{"formula": "orthorhombic FeNi3Ag", "sg": "Cmcm", "xc": "HISS", "DOS near EF (about ±0.2 eV) [states/eV per atom]": 0.284, "electron spin polarization in an energy window around EF [%]": -26.99, "maximum local spin moment [μB]": 3.430}
{"formula": "rhombohedral RuCo4NiPt2", "sg": "R-3m", "xc": "BEEF-vdW", "DOS near EF (about ±0.2 eV) [states/eV per atom]": 1.576, "electron spin polarization in an energy window around EF [%]": -74.38, "maximum local spin moment [μB]": 1.934}